r2SCAN gives Ho6Cu16Al7 [Fm-3m] (remark: 4f moments left out) a total magnetic moment per atom of 0.0 μB/atom.
optB88-vdW predicts that Hf2MoCr3 [R-3m] has a total magnetic moment per atom of 0.0 μB/atom.
r2SCAN gives Bi12TiO20 [I23] a total magnetic moment per atom of 0.0 μB/atom.
r2SCAN gives Ni5Al6 [P-3m1] a total magnetic moment per atom of 0.0 μB/atom.